According to r2SCAN meta-GGA, VRh₅Ir₆ (No. 71) has a volume-specific absorption cross-section σ_abs/V of a small sphere in H₂O (400–700 nm) of 6.6 μm²/μm³ and a volume-specific absorption cross-section σ_abs/V of a small sphere in H₂O (700–1350 nm) of 1.8 μm²/μm³.